Computed values

At the DFT (r2SCAN) level, PtBaO3 (P63cm, #185) shows a calculated band gap of 2.35 eV. At the hybrid DFT (HSE06) level, LiC4PN4F2 (Pbcm, #57) shows a calculated band gap of 7.42 eV. According to DFT (r2SCAN), BiSr2BaO6 (P21/c, #14) has a calculated band gap of 0.00 eV. At the hybrid DFT (HSE06) level, Na2CoH2P2O6 (P212121, #19) shows a calculated band gap of 4.91 eV. At the r2SCAN+U level, NiCuK2F6 (P4/mmm, #123) shows a calculated band gap of 0.00 eV. At the hybrid DFT (HSE06) level, HgCsAsCl6 (P312, #149) shows a calculated band gap of 3.81 eV. According to hybrid DFT (HSE06), Na2Mn2(C2O4)(SO3)2·2H2O (C2/c, #15) has a calculated band gap of 3.71 eV. According to hybrid DFT (HSE06), CuIr2Te4 (Fd-3m) has a calculated band gap of 0.00 eV. At the hybrid DFT (HSE06) level, EuKRb2Cl6 (R-3m, #166) shows a calculated band gap of 2.68 eV. At the hybrid DFT (HSE06) level, V2NiTe5 (Cmcm, #63) shows a calculated band gap of 0.00 eV. At the DFT (r2SCAN) level, Zn2Mg9Sr3 (Immm, #71) shows a calculated band gap of 0.00 eV. At the hybrid DFT (HSE06) level, KLiCeO3 (P21/m) shows a calculated band gap of 4.24 eV.